formula	symmetry	case	functional	remark	result
rocksalt-structured MgO	-	pseudomorphic (111) layer on VN, R-3m symmetry	PBEsol	not checked against measurements	strain-induced energy change ΔE from the zero-stress state 52.3 meV per formula unit; average in-plane stress (tensile positive) -14.7 GPa; biaxial epitaxial strain η (negative = compressive, positive = tensile) -3.24 %
free-standing TiO2(100) thin film (rutile, P42/mnm, 6 cation layers)	-	2×2 cell of area 54 Å², 2 O added to each side in a peroxo configuration	r2SCAN+rVV10	not checked against measurements; rough	energy of an S = 1 state with respect to the S = 0 state 2.7 eV
a-In–Ga–Zn–O with cation ratio In:Ga:Zn = 2:1:1	-	metal with a share of the trapped electrons at an O vacancy (charge 0)	LAK on r2SCAN geometries	such values missed their lab check, which had only other elements; a learned potential made the glass; some sites may ionize in a larger cell; some sites include a lasting rearrangement of the glass	8-site mean of the magnitude of C_Q = eQV_zz/h for In-115 bound to 5 O 223 MHz
NH3 adsorbate on NH2/NH-terminated β-Si3N4(0001) (6.0 NH2 nm⁻², 6.0 NH nm⁻²)	-	not dissociated, surface concentration 0.67E14 cm-2	RPA+rSE@PBEsol//r2SCAN+rVV10	not checked against measurements	adsorption energy, negative when adsorption is favourable -0.26 eV
Cu (111), bare	-	octylphosphonic acid adsorbed, supercell area 1.48 nm², p_gas = 10 Pa	transition-state theory on optB88-vdW//r2SCAN+rVV10	not checked against measurements; crowded by its periodic images	log10 of the fractional coverage of physisorbed or chemisorbed intact molecules in equilibrium with the gas at 250 °C, not counting reactions -0.2
gas-phase reaction Al(CH3CH(CH2)CH3)2(N(CH3)2) → Al(CH3CH(CH2)CH3)2 + N(CH3)2	-	-	PBE0-D3(BJ)	not checked against measurements	enthalpy of reaction at 298 K 375.5 kJ mol⁻¹; Δ_rS(298 K, 1 bar) 193 J/(mol K)
amorphous In-Ga-Zn oxide (In:Ga:Zn = 5:1:6)	-	Zn atom (bonded to 4 O; 2.78 Å from the defect) at an O vacancy holding one H (charge -1; as H on metal; the missing O was bonded to 2 In and 2 Zn; nearest metals In at 1.6 Å, In at 1.9 Å, In at 2.5 Å, Zn at 2.5 Å and Zn at 2.8 Å)	r²SCAN	not checked against measurements; a learned potential made the glass; it may ionize in a larger cell; metals trap two of the electrons, and in HSE06 such forms are almost never as stable as charge +1; includes a lasting rearrangement of the glass; without the cell's charged background, about 0.2 eV higher per unit of positive charge; with the core hole its sign may differ	initial-state chemical shift of the Zn 1s binding energy from its mean in the defect-free film 0.37 eV; ΔE_B(Zn 1s, initial state) with respect to the same site in the defect-free cell 0.38 eV
pristine (001) facet of C54-type TiSi2	-	Cl atom (in Cl2HSi; bonded to Si, and to Ti of the surface; one of 2 alike) of reacted SiHCl3 (split into Cl2HSi (on Si and Ti) and Cl (on Ti)), surface coverage 0.64 nm⁻²	r2SCAN on r2SCAN+rVV10 geometries	the thin slab distorts; the surface is metastable, as it has a lower form; other products may be lower	ground-state Bader charge of Cl -0.77 e; Bader charge on Cl in the core-hole state, including the charge of the hole -0.11 e; gain in QTAIM electron population of the adsorbate due to the core hole (exaggerates the charge transfer) 0.53
HfSiO4	I41/amd	vacancy of Si, charge 0, spin 1, about C1 symmetry, nucleus: Hf with 8 O at 1.97 to 2.36 Å, 4.19 Å from the atom with the most spin	r2SCAN on HSE06 geometries	a lower, rearranged state exists; the state is in doubt	spin-up minus spin-down electron count in the atom's Voronoi cell 0.004 electrons
gaseous MoO2(Me-amd)	-	name: (N,N'-dimethylacetamidinato)dioxomolybdenum	PBE0-D3(BJ)//ωB97X-D3(BJ)	not checked against measurements	vertical ionization energy 7.66 eV; adiabatic ionisation energy 7.26 eV; vertical EA 0.60 eV; EA_ad 0.96 eV; vertical detachment energy (VDE) of the anion 1.26 eV
pristine am-HfO2 surface	-	surface O atom (bonded to 2 Hf; 0.5 Å below the surface's top heavy atom; one of 2 alike)	r2SCAN+rVV10	one small patch, and a learned potential made the glass	minimum O–Hf bond length 1.97 Å; largest bond length d(O–Hf) 2.01 Å
fluorite calcium difluoride	-	interstitial Ru (Ru_{i})	r²SCAN	-	Bader charge of the Ru atom in charge state -3 -1.53 e; Bader charge of the Ru atom in charge state -4 -2.11 e
SiO2 (amorphous, 4.1 surface OH per nm²)	-	C atom (in C4H12N, which has no bond to the surface; bonded to 3 H and C; one of 3 alike) of reacted tBuNH2 (turned into C4H12N (with H from the slab, with no bond to the surface)), surface coverage 0.69 nm⁻²	PBEsol ΔSCF on r2SCAN+rVV10 geometries	not checked against measurements; one small patch, and a learned potential made the glass; the surface is metastable, as it has a lower form; other products may be lower	core-level C 1s binding-energy shift (relative to C bonded to 3 H and C in gaseous tBuNH2) 0.34 eV
PtBi2	P31m	r2SCAN structure	LAK + Boltzmann transport with a constant relaxation time	the same calculation in r2SCAN missed its lab check on Hall coefficients for a constant mean free path; without dispersion, so weakly bound layers or chains may lie too far apart	ordinary R_H (B ∥ a, B → 0, 295 K) 3.13 ×10⁻¹⁰ m³/C; 295 K low-field ordinary Hall coefficient (B along c, electrons negative, holes positive) 6.93 ×10⁻¹⁰ m³/C; direction-averaged initial slope dρ_H/dB of the ordinary Hall resistivity at 295 K (negative if electron-like) 4.39 ×10⁻¹⁰ m³/C
pristine am-InGaZnO4 surface	-	C atom (bonded to 3 H and C; C-C 1.53 Å; 0.3 Å below the adsorbate-free surface's top heavy atom) of intact adsorbed GaEt3, surface coverage 0.86 nm⁻²	PBEsol ΔSCF on r2SCAN+rVV10 geometries	not checked against measurements; one small patch, and a learned potential made the glass; partly dissociated, with a bond stretched by over 18%; at best metastable, as a reacted form is lower	C 1s BE shift from TEGa vapor (reference atom: C bonded to 3 H and C) -0.18 eV
CH2CCHC adsorbed on Ru(10-15)	-	-	rev-vdW-DF2	this method missed its lab check	E_f (vs. CH4(g), H2(g)) 2.97 eV
anatase TiO2 with 1 Te for Ti in 8 formula units	-	stress-free, space group Cm, the ideal anatase cell's axes a ≤ b, single domain at 0 K and fixed strain	r2SCAN+rVV10 with PBEsol's Born charges and ε∞	this method missed its lab check; functionals disagree on whether it's polar; the cell is polar, so this may be a frozen ferroelectric's response	mean static dielectric constant ε_0 51.3; static dielectric constant along a 65.5; static permittivity in the b direction 57.9; zero-frequency relative permittivity for E ∥ c 30.4
a-In–Ga–Zn–O with cation ratio In:Ga:Zn = 3:1:2	-	O atom (bonded to 2 In and 2 Zn; to 2 In and 1 Zn without the defect; 3.66 Å from the defect) at an O vacancy holding one H (charge +1; as H on metal; the missing O was bonded to 2 In and 2 Zn; nearest metals Zn at 1.8 Å, In at 2.1 Å, In at 2.5 Å, Zn at 2.6 Å and In at 3.1 Å)	HSE06 on r2SCAN geometries	such values missed their lab check; a learned potential made the glass	electric quadrupole coupling constant C_Q of the O-17 nucleus -3.29 MHz
Lu2Pt	Pnma	r2SCAN structure, axes b < a < c	HSE06	-	areal ballistic conductance for transport normal to the (001) plane 0.332 ×10¹⁵ S/m²; areal ballistic conductance for transport normal to the (100) plane 0.227 ×10¹⁵ S/m²; areal ballistic conductance for transport normal to the (010) plane 0.428 ×10¹⁵ S/m²; areal ballistic conductance for transport normal to the (110) plane 0.377 ×10¹⁵ S/m²; areal ballistic conductance for transport normal to the (101) plane 0.268 ×10¹⁵ S/m²; areal ballistic conductance for transport normal to the (011) plane 0.398 ×10¹⁵ S/m²
diffusion of the Si vacancy along the Σ3 (111)[1-10] symmetric tilt grain boundary in fluorite NiSi2	-	-	RPBE	not checked against measurements	defect segregation energy with respect to bulk NiSi2 (negative = bound) 0.62 eV
amorphous In-Ga-Zn oxide (In:Ga:Zn = 4:2:3)	-	Zn atom (bonded to 5 O; to 4 O without the defect; 3.87 Å from the defect) at interstitial H (charge -1; as H on metal; nearest metals In at 1.8 Å, Ga at 2.3 Å, Ga at 2.7 Å, Zn at 2.8 Å and Zn at 3.0 Å)	r²SCAN	such values missed their lab check; a learned potential made the glass; usually not the lowest form at this charge	⁶⁷Zn quadrupolar coupling constant C_Q 26.9 MHz; quadrupole asymmetry parameter η 0.08
RhCl2 + H → RhCl + HCl reaction with all species adsorbed on Rh(111)	-	-	harmonic transition-state theory on rev-vdW-DF2	this method missed its lab check on barriers; only an estimate, as no saddle converged	200 °C forward rate constant per site at unit coverages, log10(k/s⁻¹) -4.5; 300 °C forward rate constant per site at unit coverages, log10(k/s⁻¹) -1.1; 400 °C forward rate constant per site at unit coverages, log10(k/s⁻¹) 1.2; log10 of the reverse reaction rate per site in s⁻¹ at unit coverages and 300 °C 12.0
vacancy-compensated Al-doped ZrO2 (monoclinic, P21/c) with 6.25% Al on cation sites and 1.56% vacancies on O sites	-	zero pressure, one Zr30Al2O63 SQS	HSE06 on r2SCAN+rVV10 geometries	not checked against measurements	shift of the highest occupied level from its position in the polar Pca2_1 phase, using anion alignment 0.05 eV; CBM position referenced to the CBM of the polar Pca21 phase, using anion alignment 0.10 eV
glassy Ga2O3	-	O atom (bonded to 3 Ga; 1.74 Å from the defect) at an O vacancy holding two H (charge +2; as one H on metal and a hydroxyl; the missing O was bonded to 3 Ga; nearest metals Ga at 1.8 Å, Ga at 1.9 Å, Ga at 2.4 Å, Ga at 3.1 Å and Ga at 3.5 Å)	LAK on r2SCAN geometries	such values missed their lab check; a learned potential made the glass	electric quadrupole coupling constant C_Q of the O-17 nucleus 5.12 MHz
gas-phase dissociative electron attachment e⁻ + SiCl2(OEt) → SiCl2 + OEt⁻	-	-	ωB97M-V//ωB97X-D3(BJ)	not checked against measurements	thermochemical threshold at 0 K 1.29 eV
reaction TiH(N(CH3)2)2Cl* + H* → Ti(N(CH3)2)2Cl* + H2* on Al-terminated γ-TiAl(110)	-	-	RPBE//rev-vdW-DF2	this method puts whole depositions too far uphill	reaction energy relative to isolated adsorbed species, without coadsorbate interactions 0.67 eV
Mo (110), bare	-	reaction [C2H5O]* + Hf(NMe2)4 → NMe2* + [C2H5O]Hf(NMe2)3 (Hf(NMe2)4 = tetrakis(dimethylamido)hafnium) at a full inhibitor layer of ethanol (bound by EtOH → C2H5O* + ½ H2; 5.9 per nm²), A = 1.54 nm² per cell	r2SCAN+rVV10	not checked against measurements; an unconfirmed saddle	transition-state energy relative to the separated reactants 1.45 eV; E_TS − E_IS, with the adsorbed state as initial state (IS) 2.08 eV
amorphous InHfO_x with In/Hf = 5/1 (atomic ratio)	-	-	DD-PBE0	a learned potential made the glass; not checked against measurements	ε_∞ 4.11
ZrCp(NMe2)3 adsorbed on Si0.5Ge0.5(100)-(2×1), with one Cl on each dimer atom	-	coverage 0.82 per nm², intact	r2SCAN+rVV10	the gap nearly closes, so it's sensitive to the cell and method; one random arrangement of the alloy	substrate deformation energy E_def,sub 0.01 eV; energy cost of distorting the adsorbate from its free geometry to its adsorbed geometry 0.03 eV; adsorbate-slab interaction energy, excluding deformation energies -0.65 eV; ΔE_c,nl on adsorption (nonlocal dispersion term) -0.49 eV
isolated N⁰–Fe⁰ atom pair	-	state: lowest found, energy reference: free atoms	scalar-relativistic LDA	not checked against measurements	pair interaction energy at an interatomic distance of 0.125 Å 8943.4 eV; pair interaction energy at an interatomic distance of 0.15 Å 6499.2 eV; pair interaction energy at an interatomic distance of 0.2 Å 3705.3 eV; pair interaction energy at an interatomic distance of 0.25 Å 2279.9 eV; pair interaction energy at an interatomic distance of 0.3 Å 1497.6 eV; pair interaction energy at an interatomic distance of 0.35 Å 1037.2 eV
Re2Al	I4/mmm, no. 139	antisite Re on the Al sublattice (Re_{Al})	PBEsol + dilute-defect thermodynamics	not checked against measurements	effective formation energy at 300 °C in the stoichiometric crystal 1.41 eV; apparent activation energy of defect formation at 300 °C for a 0.2 at.% Al excess 2.82 eV; apparent activation energy of defect formation at 300 °C for a 0.2 at.% Re excess 0.00 eV
the gas-phase dissociative electron attachment e⁻ + SnH3(CF3) → SnH2(CF3)⁻ + H	-	-	CCSD(T)//ωB97X-D3(BJ)	not checked against measurements	thermochemical threshold at 0 K 0.58 eV